- cubic PtAl2 (Fm-3m, no. 225), V_Al–O complex: PBEsol on rescaled r2SCAN geometries (remark: not checked against measurements; the lowest interstitial has a host atom off its site, which may take a high barrier to reach; in the undisturbed crystal it would dissolve less, bind to vacancies more strongly and perhaps move faster) log10 of the vacancy-to-host-atom ratio at which half of the oxygen is trapped at 100 °C -4.9, log10 of the vacancy-to-host-atom ratio at which half of the oxygen is trapped at 400 °C -2.6, log10 of the vacancy-to-host-atom ratio at which half of the oxygen is trapped at 800 °C -1.5